amorphous Ga-Zn-O with Ga:Zn = 5:1, Ga atom (bonded to 4 O; 3.99 Å from the defect) at interstitial H (charge -1; as a hydroxyl; nearest metals Zn at 2.4 Å, Ga at 2.4 Å, Ga at 2.9 Å, Ga at 3.1 Å and Ga at 3.6 Å)
functional: DFT-r2SCAN
remark: not checked against measurements; a learned potential made the glass; metals trap two of the electrons, and in HSE06 such forms are almost never as stable as charge +1; includes a lasting rearrangement of the glass; without the cell's charged background, about 0.2 eV higher per unit of positive charge; with the core hole its sign may differ
Ga 1s binding energy shift without final-state effects, relative to the Ga average in the defect-free film: 0.28 eV
initial-state gallium 1s core-electron binding energy minus that of the same atom without the defect: 0.08 eV

a-InGaZnO4 (cooling rate 3 K/ps), Ga atom (bonded to 6 O; 4.00 Å from the defect) at an O vacancy (charge +2; the missing O was bonded to 2 In, 1 Ga and 1 Zn; nearest metals In at 2.0 Å, Zn at 2.1 Å, Ga at 2.3 Å, In at 2.8 Å and In at 2.8 Å)
functional: DFT-r2SCAN
remark: not checked against measurements; a learned potential made the glass; includes a lasting rearrangement of the glass; without the cell's charged background, about 0.2 eV higher per unit of positive charge; with the core hole its sign may differ
Ga 1s binding energy shift without final-state effects, relative to the Ga average in the defect-free film: -0.05 eV
initial-state gallium 1s core-electron binding energy minus that of the same atom without the defect: -0.15 eV